We ran DFT-PBEsol on monoclinic Sb2Se2Sn2Te3 in Cm (remark: doubtful: the cell and its end members may not have kept one structure) and found that its energy of mixing ΔE_mix (reference states: Sn2Sb2Se5 and Sn2Sb2Te5, both in space group Cm) is 19.60 meV atom⁻¹.